Calculated properties

Q: What does RPBE give for Al_6/NH-TiN(111) (full NH layer on the next N sites) (non-reacted adsorption configuration) (remark: the same calculation in r2SCAN+rVV10 missed its lab check; an idealized termination)?
A: The energy of the heaped or upright form less the flat-lying form is -2.68 eV.